With PW91, we obtain for ordered AlP₀.₄As₀.₄Sb₀.₂ (space group I4̄m2) (at the lattice parameters of Ga₅P₂As₂Sb) a calculated direct band gap of 1.005 eV.

Calculations on PbSiGe₂ (space group Pmm2) (shear strain of +4.5% between the [100] and [001] directions) with PBEsol yield a calculated E_gap of 0.00 eV.

With PBE, we obtain for a sheet of GeBi2Te4 (remark: doubtful) an ionization potential of 5.15 eV.

With r2SCAN, we obtain for CoZn (space group P6̄m2) a near-Fermi-level density of states (DOS, window half-width ≈ 0.2 eV) of 0.651 states/eV per atom, a ⟨v_F⟩ of 4.207 10⁵ m/s, a spin polarisation near the Fermi level of -62.78 % and a maximum atom-resolved spin moment of 1.832 Bohr magnetons.